1. monoclinic Ge3 Ni2 Pt2 Si1 (Pm), [001], [010] shear strain component = +2.25%: DFT-PBEsol electronic density of states near the Fermi level (within about 0.2 eV) 0.350 states/eV per atom, E_strained − E_unstrained 1.371 meV/atom, shearing stress (τ) 1.406 GPa
2. rhombohedral Co1 Mn2 Ni1 Sb2 (R3m): PW91 electronic density of states near the Fermi level (within about 0.2 eV) 0.373 states/eV per atom, electron spin polarization in an energy window around EF 90.56 %, largest local spin magnetic moment μ_spin 3.446 μB
3. rhombohedral Fe1 Ni1 (R3̄m): DFT-PBE electronic density of states near the Fermi level (within about 0.2 eV) 0.909 states/eV per atom, avg. Fermi velocity vF 3.423 10⁵ m/s, electron spin polarization in an energy window around EF -61.29 %, largest local spin magnetic moment μ_spin 2.556 μB, relative energy vs. the C2/m polymorph 34.56 meV/atom; vs expt.: Fe0.5Ni0.5 (alloy, Fm-3m): ordered moment = 2.54 μB (single crystal, for Fe, 300 K, disordered, neutron scattering)
4. cubic ordered Hf₀.₂₅Zr₀.₇₅N (Pm3̄m): DFT-PBEsol electronic density of states near the Fermi level (within about 0.2 eV) 0.326 states/eV per atom
5. tetragonal Mn3 Se2 (P4mm), [100], [001] shear strain component = +2.25%: DFT-PBE electronic density of states near the Fermi level (within about 0.2 eV) 0.717 states/eV per atom, electron spin polarization in an energy window around EF -29.04 %, largest local spin magnetic moment μ_spin 2.417 μB
6. NbW2 (Fmmm), +2.4% biaxial strain in the (001) plane, other dimensions held: DFT-PBE electronic density of states near the Fermi level (within about 0.2 eV) 0.488 states/eV per atom, avg. Fermi velocity vF 7.201 10⁵ m/s, E_strained − E_unstrained 31.60 meV/atom, average in-plane stress (σxx + σyy)/2 (tensile > 0) 12.17 GPa
7. hexagonal C2 Mo1 Ta1 (P6̄m2), keeping the TaNbC₂ lattice: DFT-PBE electronic density of states near the Fermi level (within about 0.2 eV) 0.481 states/eV per atom, avg. Fermi velocity vF 5.320 10⁵ m/s
8. tetragonal Br3 Mg2 P1 Sn1 (P4/mmm): PBE+D3 electronic density of states near the Fermi level (within about 0.2 eV) 0.140 states/eV per atom
9. trigonal Co1 Fe1 Ni1 (P3m1): DFT (r2SCAN) electronic density of states near the Fermi level (within about 0.2 eV) 0.973 states/eV per atom, avg. Fermi velocity vF 2.996 10⁵ m/s, electron spin polarization in an energy window around EF -72.75 %, largest local spin magnetic moment μ_spin 2.767 μB
10. monoclinic ordered Sn₀.₆Ge₀.₁Si₀.₃ (Cm): revPBE (remark: doubtful) electronic density of states near the Fermi level (within about 0.2 eV) 0.043 states/eV per atom
11. ScBN2 (P-3m1), on the lattice of AlBN2: DFT (LDA) (remark: doubtful) electronic density of states near the Fermi level (within about 0.2 eV) 0.504 states/eV per atom
12. tetragonal Si1 Sn1 Te1 (P4/nmm), under biaxial strain of +1.6% in the (001) plane: LAK electronic density of states near the Fermi level (within about 0.2 eV) 0.367 states/eV per atom
13. C54 TiSi2 (Fddd): DFT-PBE electronic density of states near the Fermi level (within about 0.2 eV) 0.372 states/eV per atom
14. L10 TiGa (P4/mmm), uniaxial strain ε = -1.2% along [001]: DFT (r2SCAN) electronic density of states near the Fermi level (within about 0.2 eV) 0.628 states/eV per atom, avg. Fermi velocity vF 4.669 10⁵ m/s, E_strained − E_unstrained 1.270 meV/atom, uniaxial stress (tension positive) -1.751 GPa
15. tetragonal Al4 Sr1 (I4/mmm), under biaxial strain of +1.6% in the (100) plane: DFT (r2SCAN) electronic density of states near the Fermi level (within about 0.2 eV) 0.243 states/eV per atom, E_strained − E_unstrained 3.861 meV/atom, average in-plane stress (σxx + σyy)/2 (tensile > 0) 1.709 GPa
16. ThSbTe (P4/nmm): DFT (r2SCAN) electronic density of states near the Fermi level (within about 0.2 eV) 0.441 states/eV per atom